Calculated properties

* unsupported (111) nanosheet comprising 4 cationic layers of orthorhombic Pca21-HfO2, polar axis along c, 1×2 supercell, 1 O²⁻ transferred from the negative to the positive surface per 90 Å²: r²SCAN+rVV10 (remark: not checked against measurements) E_surf (mean of both faces) 1.7 J/m², energy difference E − Em (m: bulk monoclinic P21/c phase) 634.4 meV per cation, energy of the parent bulk crystal relative to the bulk monoclinic (P21/c) phase 44.8 meV per cation, reaction energy per pair of charges placed on the surfaces, relative to the clean slab (negative if favourable) -0.453 eV, vacuum level of the positively polarized surface relative to the negatively polarized surface 0.36 eV, ΔIP vs. bare film (bulk VBM reference, mean of both surfaces) 0.06 eV
* free-standing (110) slab of monoclinic (P21/c) Hf0.5Zr0.5O2 with 16 cation layers, interleaved Hf and Zr atomic planes, adsorbate-free: one-shot HSE06 on r²SCAN+rVV10 orbitals and geometries (remark: not checked against measurements) E_surf (mean of both faces) 1.4 J/m², energy difference E − Em (m: bulk monoclinic P21/c phase) 215.4 meV per cation, energy of the parent bulk crystal relative to the bulk monoclinic (P21/c) phase 0.1 meV per cation
* free-standing (-101) slab of monoclinic (P21/c) ZrO2 with 8 cation layers, NH3 coverage of 1 per 35 Å² on each side: r²SCAN+rVV10 (remark: not checked against measurements) E_surf (mean of both faces, relative to the crystal and free NH3 at 0 K) 1.1 J/m², energy measured from the monoclinic (P21/c) bulk and a reservoir of free NH3 at 0 K 294.4 meV per cation, mean NH3 uptake energy per molecule, relative to the adsorbate-free film (negative if downhill) -1.297 eV
* (100) slab in vacuum with 12 cation layers cleaved from bulk rock-salt GaN (space group Fm-3m), without adsorbed species: r²SCAN+rVV10 (remark: not checked against measurements) E_surf (mean of both faces) 1.4 J/m², total energy minus that of bulk wurtzite (B4, P63mc) 997.5 meV per cation, energy of the crystal that it was cut from relative to the bulk wurtzite (P63mc) phase 867.8 meV per cation, absolute electrostatic potential energy difference between the vacuum regions on either side of the slab 0.00 eV